Calculated properties

beta-Ga₂O₃, molybdenum substitutional on gallium (Mo_Ga), charge +1, spin 1, on the Ga site with 6 O at a mean 2.00 Å, about C1 symmetry, nucleus: O with 2 Ga at 1.84 to 1.96 Å and 1 Mo at 2.03 Å, 2.03 Å from the atom with the most spin by DFT-HSE06 => ¹⁷O A_iso -1.94 MHz, ¹⁷O dipolar hyperfine coupling T (A∥ = a_iso + 2T) -3.78 MHz, eQV_zz/h at the ¹⁷O nucleus 4.74 MHz, asymmetry of the EFG tensor 0.49, Voronoi atomic spin population ρ 0.092 electrons, local s-channel spin population (PAW-sphere projection) 0.001 electrons
amorphous Ga-Zn oxide (Ga:Zn = 5:1), O atom (bonded to 2 Ga and 1 Zn; 3.08 Å from the defect) at an O vacancy (charge +2; the missing O was bonded to 3 Ga and 1 Zn; nearest metals Ga at 1.9 Å, Ga at 2.3 Å, Zn at 2.5 Å, Ga at 2.8 Å and Ga at 3.0 Å) by LAK on r2SCAN geometries (remark: such values missed their lab check; a learned potential made the glass; includes a lasting rearrangement of the glass) => NQCC C_Q for ¹⁷O 4.44 MHz
adsorbed BF₃ on a bare β-Si₃N₄ (0001) surface, undissociated, 0.67 molecules/nm² by r2SCAN+rVV10 (remark: the surface is metastable, as it has a lower form; at best metastable, as a reacted form is lower in r2SCAN+rVV10) => sum of the net atomic Bader charges over the adsorbate -0.04 e, VL shift upon adsorption 0.01 eV
tetragonal O₂Ti in I4₁/amd, anatase, pulled along [110] with all other stresses relaxed to zero by RPBE (remark: past the first instability in r2SCAN) => tensile stress (true) at 37.5% extension 37.6 GPa, tensile stress (true) at 40% extension 37.8 GPa, tensile stress (true) at 42.5% extension 37.7 GPa, tensile stress (true) at 45% extension 37.4 GPa, tensile stress (true) at 47.5% extension 36.9 GPa